Calculated properties

With HSE06, we obtain for In3Al2P3As2 in R3m (at 1.5 GPa) a change in volume of -1.991 %.

With r2SCAN, we obtain for MgInGa4O8 in F-43m an energy of formation of -2.04 eV/atom.

Calculations on Nb6AlIn2C3 in Cm with HSE06 yield a volume of 15.2 Å³/atom.

Calculations on WTa2VC3 in R3m with PBEsol+DMFT yield a largest lasting moment of a d shell in the paramagnet of 0.112 μB, a largest instantaneous moment of a d shell of 1.794 μB and a mass enhancement of the quasiparticles of 1.074.

With PBEsol, we obtain for Cu2CdSiS4 in Pmn21 (at 5 GPa) a lowest optical phonon at the zone centre (negative if imaginary) of 41.99 cm⁻¹.

Calculations on BaSb2O4 in R-3m with optB88-vdW (remark: without LO-TO splitting) yield a top optical phonon of 693 cm-1.

Calculations on CuNiO2 in C2/m with r2SCAN+rVV10 (remark: doubtful) yield a volume of 9.4 Å³/atom.

Calculations on PbZn2SeTe2 in Cm with PBEsol yield a static permittivity of 13.1.

Calculations on SiGe4C in P3m1 with HSE06 (remark: without LO-TO splitting) yield a top optical phonon of 660 cm-1.

Calculations on ScAuZnIn in F-43m with LDA yield a density of states within about 0.2 eV of the Fermi level of 0.318 states/eV per atom and a mean Fermi velocity of 7.818 10⁵ m/s.

Calculations on Cd3HgTl4Cl4 in I-42m with PET-OMat-S (machine-learned potential) (remark: without LO-TO splitting) yield a top optical phonon of 99 cm-1.

With HSE06, we obtain for ordered Sc0.6Al0.4N in C2/m a computed band gap of 1.69 eV.

With HSE06, we obtain for Re4CoNiSn6 in Immm a volume of 19.1 Å³/atom.

With PBEsol, we obtain for ZrTiNSe in P-6m2 an energy of formation of -1.58 eV/atom.

Calculations on zinc blende indium antimonide with r2SCAN yield a bulk modulus of 43 GPa. Measurements on it find a bulk modulus of 46.2 GPa.

With PBEsol, we obtain for Au2Al2Se3Te in C2 a volume of 24.8 Å³/atom.